Crystal  System  Theory  Remark  Result
reaction Al(CH3)3* → Al(CH3)2* + CH3* on Al/Ni-terminated NiAl(110) precovered with 7.5 CH3 per nm²  cell cross-section 0.94 nm^2  harmonic transition-state theory on optB88-vdW//rev-vdW-DF2  the same calculation in rev-vdW-DF2 missed its lab check on clean surfaces' barriers; the barrier may be too high, as the path starts above the reactants' lowest state; the saddle has no imaginary mode on a rigid slab; may be too fast, as any rise to the separated fragments isn't counted  log10(k_1/s⁻¹), forward step, T = 200 °C -3.9; log10(k_1/s⁻¹), forward step, T = 300 °C -1.5; log10(k_1/s⁻¹), forward step, T = 400 °C 0.1; log₁₀ of the reaction probability per gas-surface collision at 300 °C, without blocking by the layer -12.5
coincidence interface of Cu(111) with bcc Ta(110)  14:10 surface unit cells, twist angle 10.2°, in-plane strain in Ta of 3.1% and -2.7%  GGA-PBEsol  not checked against measurements; an idealized interface  work of cleaving inside the Cu, leaving its interfacial layer attached 3.21 J/m2